Within PBEsol, a (112̄0)-oriented surface of InGa₂Al₂P₅ [R3m] (7.8 Å slab) is found to have an electron affinity of 4.3 eV.